Calculated properties

compound, case, method, remark, lower bound on log10 of the uptake rate on bare silicon relative to Si2N2O at 600 °C, "log10 uptake rate ratio (bare Si/Si2N2O, 600 °C, upper bound)"
"bare Si(100), with buckled dimers (p(2×2)) versus amorphous Si2N2O with 1.7 NH2, 3.4 OH and 3.4 NH per nm²", "initial uptake of methylsilane with no inhibitor, gas-phase precursor at a pressure of 10 Pa", transition-state theory on r²SCAN+rVV10 (no better than guessing on published processes), "this method missed its lab check on sticking probabilities; first steps on ideal surfaces, not a film's selectivity; one patch of a glass that a learned potential made; the limits are for a further step that takes 1 s or no time; the slab has a lower form; this approach missed its lab check on selectivity; uptake on bare Si may be too low", 6.3, 7.3